Relaxed structures from a DFT study of Ge on Al's site at the threading edge (a-type) dislocation in AlN (P63mc)

They can include metastable forms and reference structures, such as a clean host or a free molecule. Learned potentials proposed many of the starting structures, and made any amorphous part.

The defect in the dipole's cell (Al339GeN340, charge +1), relaxed in r2SCAN:
680
Lattice="26.4386 0 -0.0002 1.6211 26.9622 -0.0001 0 0 9.9566" pbc="T T T"
N 8.981 9.06 1.819
N 22.191 16.228 1.84
N 18.919 0.207 1.899
N 22.187 0.179 1.898
N 15.626 0.34 1.899
N 25.476 0.258 1.898
N 2.365 0.419 1.897
N 12.3 0.538 1.9
N 5.695 0.586 1.898
N 8.997 0.648 1.9
N 20.568 2.832 1.894
N 23.808 2.844 1.893
N 0.639 2.938 1.895
N 17.323 2.904 1.895
N 3.957 3.102 1.897
N 14.035 3.059 1.898
N 7.323 3.301 1.9
N 10.68 3.278 1.9
N 19.006 5.522 1.89
N 22.189 5.487 1.889
N 25.38 5.532 1.89
N 15.802 5.636 1.895
N 2.166 5.654 1.895
N 12.528 5.842 1.903
N 5.463 5.87 1.904
N 8.985 6.244 1.929
N 20.658 8.191 1.881
N 23.725 8.191 1.881
N 17.613 8.286 1.881
N 26.778 8.289 1.881
N 3.334 8.477 1.878
N 14.625 8.466 1.879
N 11.751 8.738 1.855
N 6.204 8.763 1.854
N 22.191 10.885 1.872
N 19.21 10.956 1.874
N 25.176 10.952 1.873
N 1.679 11.144 1.876
N 16.271 11.145 1.877
N 4.584 11.388 1.869
N 13.368 11.377 1.871
N 7.483 11.628 1.855
N 10.477 11.622 1.856
N 20.717 13.609 1.865
N 23.665 13.602 1.864
N 17.81 13.823 1.875
N 26.575 13.81 1.874
N 3.048 14.045 1.875
N 14.9 14.047 1.876
N 5.98 14.249 1.869
N 11.973 14.247 1.87
N 8.978 14.317 1.867
N 19.341 16.485 1.871
N 25.043 16.461 1.869
N 1.506 16.707 1.878
N 16.437 16.721 1.879
N 4.456 16.894 1.877
N 13.491 16.9 1.878
N 7.463 16.991 1.875
N 10.489 16.993 1.876
N 20.919 19.141 1.855
N 23.472 19.122 1.856
N 26.296 19.348 1.878
N 18.079 19.374 1.88
N 2.833 19.523 1.882
N 15.105 19.544 1.883
N 5.888 19.636 1.882
N 12.058 19.647 1.883
N 8.975 19.679 1.882
N 20.446 21.85 1.903
N 23.877 21.828 1.901
N 27.312 22.046 1.9
N 17.038 22.088 1.901
N 4.151 22.21 1.894
N 13.783 22.247 1.895
N 7.374 22.305 1.891
N 10.575 22.319 1.891
N 22.167 24.479 1.905
N 25.483 24.526 1.902
N 18.853 24.575 1.904
N 2.393 24.713 1.898
N 15.519 24.788 1.9
N 5.703 24.873 1.896
N 12.234 24.928 1.897
N 8.976 24.956 1.896
Ge 22.187 20.676 2.407
Al 18.932 2.02 2.474
Al 22.189 1.99 2.474
Al 25.459 2.064 2.474
Al 2.329 2.217 2.475
Al 15.652 2.151 2.474
Al 5.668 2.394 2.475
Al 12.326 2.35 2.475
Al 8.998 2.467 2.474
Al 20.589 4.633 2.475
Al 23.793 4.644 2.475
Al 0.58 4.734 2.476
Al 17.379 4.706 2.475
Al 3.854 4.893 2.478
Al 14.129 4.857 2.478
Al 7.222 5.098 2.495
Al 10.786 5.073 2.5
Al 19.104 7.319 2.478
Al 22.191 7.283 2.477
Al 25.283 7.327 2.478
Al 1.91 7.446 2.48
Al 16.049 7.432 2.48
Al 4.902 7.636 2.482
Al 13.061 7.615 2.482
Al 7.718 7.941 2.491
Al 10.229 7.919 2.487
Al 20.681 9.979 2.477
Al 23.702 9.979 2.477
Al 17.683 10.08 2.478
Al 26.705 10.082 2.477
Al 3.216 10.275 2.476
Al 14.739 10.266 2.475
Al 6.114 10.537 2.472
Al 11.839 10.518 2.471
Al 8.978 10.761 2.469
Al 19.208 12.735 2.476
Al 22.19 12.657 2.474
Al 25.175 12.73 2.476
Al 1.665 12.938 2.475
Al 16.284 12.941 2.475
Al 4.577 13.174 2.474
Al 13.374 13.167 2.473
Al 7.496 13.378 2.475
Al 10.459 13.374 2.475
Al 20.701 15.363 2.474
Al 23.676 15.355 2.474
Al 17.812 15.611 2.475
Al 26.572 15.595 2.475
Al 3.041 15.835 2.476
Al 14.906 15.839 2.476
Al 5.986 16.022 2.476
Al 11.965 16.021 2.476
Al 8.977 16.087 2.476
Al 22.19 17.938 2.46
Al 24.97 18.23 2.479
Al 19.41 18.26 2.48
Al 1.41 18.494 2.479
Al 16.529 18.512 2.479
Al 4.396 18.677 2.476
Al 13.548 18.685 2.477
Al 7.444 18.771 2.475
Al 10.507 18.774 2.475
Al 18.597 21.105 2.462
Al 25.753 21.069 2.462
Al 2.58 21.294 2.47
Al 15.345 21.318 2.471
Al 5.793 21.417 2.472
Al 12.152 21.431 2.473
Al 8.977 21.463 2.473
Al 20.497 23.68 2.471
Al 23.829 23.66 2.471
Al 27.212 23.835 2.473
Al 17.129 23.883 2.474
Al 4.089 23.997 2.473
Al 13.84 24.039 2.474
Al 7.357 24.096 2.473
Al 10.596 24.112 2.474
Al 22.169 26.307 2.473
Al 18.869 26.403 2.471
Al 25.467 26.351 2.471
Al 2.358 26.511 2.474
Al 15.545 26.595 2.473
Al 5.683 26.671 2.473
Al 12.248 26.733 2.473
Al 8.977 26.759 2.473
N 7.688 7.846 4.342
N 10.262 7.83 4.342
N 8.978 10.73 4.327
N 20.691 15.343 4.349
N 23.684 15.335 4.348
N 22.187 17.902 4.312
N 24.969 18.195 4.35
N 18.932 2.034 4.385
N 22.189 2.005 4.384
N 25.46 2.087 4.383
N 2.329 2.245 4.385
N 15.65 2.173 4.386
N 5.671 2.42 4.39
N 12.321 2.374 4.39
N 8.997 2.49 4.391
N 20.591 4.643 4.379
N 17.384 4.717 4.381
N 23.792 4.657 4.378
N 0.575 4.751 4.38
N 3.848 4.914 4.385
N 14.133 4.875 4.385
N 7.234 5.128 4.393
N 10.768 5.106 4.392
N 19.109 7.317 4.37
N 22.191 7.284 4.37
N 25.278 7.327 4.369
N 1.894 7.439 4.368
N 16.064 7.421 4.368
N 4.869 7.61 4.361
N 13.093 7.588 4.362
N 20.678 9.971 4.364
N 23.704 9.972 4.364
N 17.678 10.065 4.365
N 26.71 10.069 4.364
N 14.734 10.245 4.365
N 3.221 10.255 4.364
N 6.118 10.508 4.352
N 11.836 10.489 4.354
N 22.189 12.647 4.358
N 19.195 12.718 4.36
N 25.187 12.714 4.36
N 1.679 12.917 4.364
N 16.27 12.919 4.365
N 13.361 13.146 4.362
N 4.59 13.154 4.361
N 7.503 13.359 4.351
N 10.451 13.354 4.351
N 17.8 15.589 4.362
N 26.584 15.573 4.361
N 3.048 15.819 4.366
N 14.898 15.822 4.367
N 5.991 16.01 4.363
N 11.959 16.008 4.363
N 8.976 16.077 4.361
N 19.413 18.227 4.352
N 1.395 18.485 4.372
N 16.543 18.5 4.373
N 4.389 18.672 4.373
N 13.554 18.678 4.373
N 7.442 18.77 4.371
N 10.509 18.772 4.371
N 22.192 20.713 4.388
N 18.632 21.122 4.396
N 25.707 21.091 4.396
N 2.56 21.306 4.389
N 15.363 21.327 4.389
N 5.785 21.429 4.382
N 12.16 21.44 4.382
N 8.977 21.474 4.38
N 20.482 23.684 4.392
N 23.844 23.659 4.391
N 17.131 23.903 4.39
N 27.208 23.858 4.389
N 4.086 24.021 4.386
N 7.357 24.116 4.384
N 10.597 24.129 4.384
N 13.842 24.058 4.387
N 22.168 26.311 4.391
N 18.866 26.424 4.388
N 25.469 26.373 4.386
N 2.359 26.54 4.386
N 15.542 26.619 4.389
N 5.685 26.698 4.387
N 8.978 26.782 4.387
N 12.246 26.755 4.387
Al 12.538 5.85 4.938
Al 5.449 5.879 4.937
Al 8.979 6.302 4.86
Al 8.98 9.001 4.939
Al 18.915 0.236 4.963
Al 22.19 0.209 4.963
Al 25.486 0.296 4.962
Al 15.614 0.376 4.962
Al 2.372 0.455 4.963
Al 5.698 0.614 4.961
Al 12.293 0.566 4.961
Al 8.995 0.671 4.96
Al 17.322 2.928 4.961
Al 20.569 2.855 4.962
Al 23.81 2.869 4.961
Al 0.642 2.967 4.96
Al 3.958 3.131 4.958
Al 14.031 3.086 4.958
Al 7.323 3.328 4.952
Al 10.677 3.308 4.952
Al 19.01 5.533 4.959
Al 22.19 5.5 4.96
Al 25.377 5.545 4.959
Al 15.811 5.646 4.955
Al 2.157 5.667 4.954
Al 20.659 8.188 4.963
Al 23.725 8.189 4.963
Al 17.615 8.277 4.963
Al 26.776 8.282 4.963
Al 14.63 8.448 4.963
Al 3.328 8.461 4.963
Al 6.209 8.726 4.954
Al 11.747 8.702 4.954
Al 19.201 10.939 4.966
Al 22.191 10.872 4.965
Al 25.184 10.936 4.965
Al 1.692 11.122 4.964
Al 16.259 11.121 4.964
Al 4.598 11.363 4.961
Al 13.355 11.351 4.961
Al 7.494 11.598 4.959
Al 10.465 11.591 4.959
Al 20.707 13.583 4.967
Al 23.673 13.577 4.967
Al 17.791 13.792 4.965
Al 26.594 13.781 4.965
Al 3.067 14.02 4.964
Al 14.881 14.02 4.964
Al 5.995 14.227 4.963
Al 11.958 14.224 4.964
Al 8.978 14.3 4.962
Al 22.19 16.192 4.965
Al 19.324 16.436 4.968
Al 25.059 16.413 4.968
Al 1.518 16.681 4.969
Al 16.425 16.694 4.969
Al 4.466 16.877 4.968
Al 13.481 16.881 4.968
Al 7.466 16.98 4.966
Al 10.485 16.981 4.966
Al 20.928 19.018 4.996
Al 23.463 18.994 4.998
Al 18.096 19.347 4.983
Al 26.276 19.321 4.982
Al 2.825 19.513 4.974
Al 15.112 19.531 4.974
Al 5.886 19.634 4.969
Al 12.06 19.643 4.969
Al 8.975 19.679 4.968
Al 20.318 21.917 5.011
Al 23.994 21.883 5.002
Al 17.019 22.113 4.976
Al 27.328 22.074 4.976
Al 4.154 22.229 4.969
Al 7.375 22.32 4.966
Al 10.575 22.332 4.966
Al 13.78 22.261 4.969
Al 22.167 24.501 4.971
Al 18.827 24.627 4.968
Al 25.506 24.578 4.968
Al 2.404 24.75 4.967
Al 15.506 24.819 4.966
Al 5.709 24.9 4.965
Al 12.229 24.95 4.964
Al 8.977 24.978 4.964
N 11.751 8.738 6.834
N 6.204 8.763 6.832
N 8.981 9.06 6.797
N 4.584 11.388 6.848
N 13.368 11.377 6.849
N 7.483 11.628 6.833
N 10.477 11.622 6.834
N 20.717 13.609 6.843
N 23.665 13.603 6.843
N 5.98 14.249 6.848
N 11.973 14.247 6.848
N 8.978 14.317 6.846
N 22.19 16.232 6.822
N 19.334 16.477 6.849
N 25.049 16.455 6.847
N 20.91 19.135 6.839
N 23.478 19.117 6.838
N 18.919 0.207 6.877
N 22.187 0.179 6.877
N 15.624 0.343 6.878
N 25.478 0.261 6.876
N 2.366 0.42 6.875
N 12.3 0.539 6.878
N 5.695 0.587 6.877
N 8.997 0.648 6.878
N 20.568 2.833 6.872
N 23.808 2.845 6.872
N 0.639 2.939 6.873
N 17.323 2.905 6.874
N 3.957 3.102 6.875
N 14.034 3.06 6.876
N 7.323 3.301 6.878
N 10.68 3.279 6.878
N 19.006 5.523 6.869
N 22.189 5.488 6.867
N 25.38 5.532 6.869
N 15.802 5.636 6.874
N 2.167 5.654 6.874
N 12.528 5.842 6.881
N 5.463 5.87 6.882
N 8.985 6.244 6.908
N 20.658 8.191 6.859
N 23.725 8.192 6.859
N 17.613 8.286 6.86
N 26.778 8.289 6.859
N 3.334 8.477 6.856
N 14.625 8.465 6.857
N 22.191 10.886 6.851
N 19.21 10.956 6.852
N 25.176 10.952 6.852
N 1.68 11.143 6.854
N 16.271 11.144 6.855
N 17.808 13.821 6.854
N 26.577 13.809 6.852
N 3.049 14.045 6.853
N 14.899 14.046 6.854
N 1.507 16.707 6.857
N 16.436 16.721 6.858
N 4.457 16.894 6.855
N 13.49 16.9 6.856
N 7.463 16.991 6.854
N 10.489 16.993 6.854
N 18.077 19.377 6.861
N 26.296 19.352 6.86
N 2.833 19.523 6.861
N 15.104 19.544 6.862
N 5.888 19.635 6.861
N 12.058 19.647 6.861
N 8.975 19.679 6.861
N 23.927 21.833 6.887
N 20.399 21.856 6.889
N 27.315 22.047 6.881
N 17.034 22.089 6.882
N 4.151 22.21 6.873
N 13.782 22.247 6.873
N 7.374 22.305 6.87
N 10.575 22.319 6.87
N 22.168 24.473 6.884
N 25.491 24.539 6.882
N 18.846 24.588 6.883
N 2.395 24.715 6.877
N 15.517 24.79 6.878
N 5.704 24.873 6.874
N 12.234 24.928 6.875
N 8.976 24.956 6.874
Al 6.114 10.537 7.45
Al 11.839 10.518 7.449
Al 8.978 10.761 7.448
Al 22.189 17.954 7.436
Al 24.964 18.231 7.45
Al 22.19 20.661 7.359
Al 18.615 21.115 7.439
Al 25.728 21.082 7.437
Al 2.577 21.295 7.449
Al 23.842 23.645 7.442
Al 20.486 23.668 7.444
Al 22.169 26.301 7.45
Al 18.932 2.02 7.452
Al 22.189 1.99 7.452
Al 25.46 2.066 7.453
Al 2.329 2.217 7.453
Al 15.651 2.153 7.452
Al 5.668 2.394 7.453
Al 12.326 2.351 7.453
Al 8.997 2.467 7.453
Al 20.589 4.633 7.453
Al 23.793 4.644 7.453
Al 0.58 4.735 7.454
Al 17.38 4.706 7.454
Al 3.854 4.893 7.456
Al 14.128 4.858 7.456
Al 7.222 5.098 7.474
Al 10.786 5.073 7.478
Al 19.104 7.319 7.456
Al 22.191 7.283 7.455
Al 25.283 7.327 7.456
Al 1.91 7.447 7.459
Al 16.049 7.432 7.458
Al 4.902 7.636 7.46
Al 13.061 7.615 7.46
Al 7.718 7.941 7.469
Al 10.229 7.919 7.465
Al 20.681 9.979 7.455
Al 23.702 9.979 7.455
Al 17.683 10.08 7.456
Al 26.705 10.082 7.456
Al 3.216 10.275 7.454
Al 14.738 10.266 7.454
Al 19.207 12.735 7.454
Al 22.19 12.658 7.453
Al 25.175 12.73 7.454
Al 1.666 12.937 7.453
Al 16.283 12.94 7.453
Al 4.577 13.174 7.452
Al 13.374 13.167 7.452
Al 7.496 13.378 7.453
Al 10.459 13.374 7.453
Al 20.701 15.366 7.452
Al 23.676 15.358 7.452
Al 17.81 15.609 7.455
Al 26.574 15.594 7.455
Al 3.041 15.835 7.454
Al 14.905 15.84 7.454
Al 5.986 16.022 7.454
Al 11.964 16.021 7.455
Al 8.976 16.087 7.454
Al 19.416 18.259 7.45
Al 1.407 18.497 7.457
Al 16.531 18.514 7.458
Al 4.395 18.677 7.455
Al 13.548 18.685 7.455
Al 7.444 18.771 7.453
Al 10.507 18.774 7.453
Al 15.347 21.319 7.45
Al 5.792 21.417 7.451
Al 12.153 21.431 7.451
Al 8.977 21.463 7.451
Al 27.212 23.836 7.451
Al 17.128 23.884 7.451
Al 4.089 23.998 7.452
Al 13.839 24.039 7.452
Al 7.357 24.096 7.452
Al 10.596 24.112 7.452
Al 18.868 26.406 7.452
Al 25.469 26.354 7.451
Al 2.359 26.512 7.452
Al 15.545 26.596 7.452
Al 5.683 26.671 7.452
Al 12.248 26.733 7.452
Al 8.977 26.759 7.451
N 19.109 7.317 9.348
N 22.191 7.284 9.348
N 25.278 7.327 9.348
N 1.894 7.438 9.346
N 16.064 7.421 9.347
N 4.869 7.61 9.34
N 13.093 7.588 9.341
N 7.688 7.846 9.32
N 10.262 7.83 9.32
N 20.678 9.971 9.343
N 23.704 9.972 9.342
N 17.678 10.065 9.343
N 26.71 10.069 9.343
N 14.734 10.245 9.343
N 3.22 10.256 9.342
N 6.118 10.508 9.331
N 11.836 10.489 9.332
N 8.978 10.731 9.306
N 22.189 12.647 9.336
N 19.195 12.718 9.339
N 25.186 12.714 9.338
N 1.679 12.918 9.343
N 16.271 12.92 9.343
N 13.361 13.146 9.341
N 4.589 13.154 9.34
N 7.502 13.36 9.329
N 10.451 13.354 9.33
N 20.691 15.343 9.327
N 23.685 15.335 9.327
N 17.802 15.59 9.343
N 26.582 15.575 9.341
N 3.048 15.82 9.345
N 14.899 15.822 9.346
N 5.991 16.01 9.341
N 11.959 16.008 9.342
N 8.976 16.077 9.34
N 22.188 17.903 9.294
N 19.42 18.23 9.332
N 24.962 18.199 9.329
N 7.442 18.771 9.349
N 10.509 18.772 9.35
N 18.932 2.034 9.363
N 22.189 2.006 9.362
N 25.46 2.086 9.362
N 2.329 2.244 9.363
N 15.65 2.172 9.365
N 5.671 2.42 9.368
N 12.321 2.374 9.369
N 8.997 2.489 9.369
N 20.591 4.643 9.357
N 17.384 4.717 9.359
N 23.792 4.657 9.356
N 0.575 4.751 9.358
N 3.848 4.914 9.363
N 14.133 4.874 9.364
N 7.234 5.128 9.371
N 10.768 5.106 9.37
N 1.393 18.485 9.351
N 16.545 18.501 9.352
N 4.388 18.673 9.351
N 13.555 18.678 9.351
N 22.182 20.716 9.387
N 18.65 21.122 9.384
N 25.689 21.091 9.384
N 2.556 21.306 9.369
N 15.367 21.327 9.369
N 5.784 21.429 9.361
N 12.161 21.44 9.361
N 8.977 21.474 9.358
N 20.489 23.682 9.371
N 23.837 23.658 9.37
N 17.134 23.902 9.369
N 27.205 23.857 9.368
N 4.085 24.021 9.365
N 7.357 24.116 9.362
N 10.598 24.129 9.362
N 13.843 24.057 9.365
N 22.168 26.314 9.368
N 18.867 26.421 9.369
N 25.468 26.371 9.368
N 2.358 26.539 9.365
N 15.543 26.618 9.367
N 5.685 26.698 9.365
N 8.978 26.782 9.365
N 12.247 26.755 9.366
Al 8.979 6.302 9.838
Al 18.915 0.237 9.941
Al 22.19 0.209 9.94
Al 25.485 0.294 9.94
Al 15.616 0.373 9.94
Al 2.372 0.454 9.941
Al 5.698 0.614 9.939
Al 12.293 0.566 9.939
Al 8.995 0.671 9.938
Al 17.322 2.928 9.939
Al 20.569 2.855 9.94
Al 23.81 2.869 9.939
Al 0.642 2.967 9.938
Al 3.957 3.13 9.936
Al 14.031 3.086 9.936
Al 7.323 3.328 9.93
Al 10.677 3.308 9.93
Al 19.01 5.533 9.938
Al 22.19 5.5 9.938
Al 25.377 5.545 9.937
Al 15.811 5.646 9.933
Al 2.157 5.667 9.933
Al 12.538 5.85 9.916
Al 5.449 5.879 9.915
Al 20.659 8.188 9.941
Al 23.725 8.189 9.941
Al 17.615 8.277 9.942
Al 26.776 8.282 9.941
Al 14.631 8.448 9.941
Al 3.328 8.461 9.941
Al 6.209 8.726 9.932
Al 11.747 8.702 9.932
Al 8.98 9.001 9.918
Al 19.201 10.939 9.944
Al 22.191 10.872 9.943
Al 25.184 10.936 9.943
Al 1.692 11.122 9.942
Al 16.259 11.121 9.942
Al 4.597 11.363 9.94
Al 13.355 11.351 9.94
Al 7.494 11.598 9.937
Al 10.465 11.591 9.937
Al 20.707 13.584 9.944
Al 23.673 13.578 9.944
Al 17.792 13.793 9.943
Al 26.593 13.782 9.942
Al 3.066 14.02 9.942
Al 14.882 14.021 9.942
Al 5.995 14.227 9.942
Al 11.958 14.224 9.942
Al 8.978 14.3 9.94
Al 22.19 16.194 9.938
Al 19.328 16.442 9.943
Al 25.055 16.418 9.943
Al 1.517 16.682 9.946
Al 16.426 16.695 9.946
Al 4.465 16.877 9.946
Al 13.481 16.881 9.946
Al 7.466 16.98 9.944
Al 10.486 16.981 9.944
Al 23.453 19.024 9.944
Al 20.94 19.052 9.936
Al 5.886 19.634 9.948
Al 12.061 19.643 9.947
Al 8.975 19.679 9.946
Al 20.388 21.892 9.942
Al 23.929 21.863 9.933
Al 17.031 22.111 9.949
Al 27.317 22.072 9.948
Al 4.151 22.229 9.946
Al 7.374 22.32 9.944
Al 10.576 22.332 9.944
Al 13.782 22.261 9.946
Al 22.167 24.506 9.942
Al 18.835 24.618 9.942
Al 25.5 24.571 9.941
Al 2.402 24.748 9.944
Al 15.509 24.817 9.944
Al 5.708 24.9 9.943
Al 12.23 24.95 9.942
Al 8.977 24.977 9.942
Al 18.102 19.348 9.954
Al 26.27 19.322 9.953
Al 2.823 19.514 9.951
Al 15.114 19.532 9.951
